Compound & Case & Method & Remark & Result \\
\hline
the 180° domain wall on (010) in polar orthorhombic (Pca21) HfO2 & with the tetragonal pattern kept and the polar layers shifted by half a cell, strained across the polar axis by 0% along a and +3% along b & HSE06 on r²SCAN+rVV10 geometries & not checked against measurements & domain-wall energy 299.3 mJ/m²; domain-wall migration barrier for a one-step shift of the whole wall, with O staying in its cation tetrahedron 3.7 mJ/m² \\
90° ferroelectric domain wall lying in the (101) plane of Pca2_1 ZrO2 in the head-to-tail configuration & a twin that exchanges a and c, by the operation (c,b,a) & r2SCAN & not checked against measurements & domain-wall energy 381 mJ/m²; domain-wall migration barrier for a one-step shift of the whole wall, with O staying in its cation tetrahedron 131.2 mJ/m²; difference in polarization between the two sides of the wall, O staying in its cation tetrahedron 71.6 μC cm⁻² \\